Computed values

formula, symmetry, case, theory, remark, result
rutile SnO2, P42/mnm, "Mg on Sn's site, in its lowest form at each charge", HSEsol, the supercell may bias an open shell's anisotropy; not checked against measurements, "P_min (q = 0), lowest principal value of the elastic dipole tensor Pij (P > 0 for expansion) -3.1 eV; second-largest principal component of the elastic dipole tensor for charge state 0 (positive if the defect expands the lattice) 0.3 eV; largest eigenvalue of the defect force-dipole tensor at charge 0 (positive when the defect expands the lattice) 9.5 eV"
"NH3 adsorbed on 4H-SiC(000-1), with one H on each top C atom", -, "coverage 1.02 per nm², intact", r2SCAN+rVV10, -, "deformation energy of the substrate 0.00 eV; deformation energy of the adsorbate 0.00 eV; interaction energy (E_int) of the distorted fragments, adsorbate and surface -0.14 eV; dispersion component of the adsorption energy from the nonlocal correlation functional -0.08 eV; ΔZPE of adsorption 0.03 eV; maximum adsorbate vibrational wavenumber (harmonic approximation) 3584 cm⁻¹"
amorphous HfO2 with 6.7 OH/nm², -, "(cyclopentadienyl)tris(dimethylamido)hafnium adsorbed on a full inhibitor layer of methanesulfonic acid (bound by MeSO3H + OH* → CH3SO3* + H2O; 4.2 per nm²), 1.19 nm² cell", transition-state theory on ωB97M-V//r2SCAN+rVV10, not checked against measurements; one patch of a glass that a learned potential made; with estimated vibrations, molecular desorption activation energy from the local Arrhenius slope at 250 °C 0.77 eV; log10 of the molecular desorption rate constant in s⁻¹ at 150 °C 9.9; log10 of the molecular desorption rate constant in s⁻¹ at 250 °C 11.6; log10 of the molecular desorption rate constant in s⁻¹ at 350 °C 12.8
amorphous Al2O3 with 7.2 OH/nm², -, "pyrrole adsorbed, 1.11 nm² cell", optB88-vdW//r2SCAN+rVV10, not checked against measurements; includes a surface proton's move; one patch of a glass that a learned potential made; the slab has a lower form, "energy of molecular adsorption, with negative values meaning bound -1.05 eV"